Calculated properties

Task: estimate the DFT-LDA result for SrTiNb₂O₈ (C2/m, No. 12).
Answer: CBM effective mass 1.25 mₑ